Within RPBE, V solute at the (10$\bar{1}$2)[1$\bar{2}$10] symmetrical tilt grain boundary in hcp Ru (area per solute atom of 0.69 nm²) (remark: the same calculation in r2SCAN missed its lab check) is found to have a solute segregation energy to the lowest-energy site from a substitutional site in bulk Ru (negative if bound) of -0.36 eV.